DFT results

formula  case  functional  remark  energy change on moving the solute from a substitutional site in bulk Mo to the most stable segregation site [eV]
Sn at the Σ17 (530)[001] symmetric tilt boundary in bcc Mo  Γ = 1/0.87 atoms/nm²  DFT (PBEsol)  the same calculation in r2SCAN missed its lab check  -0.77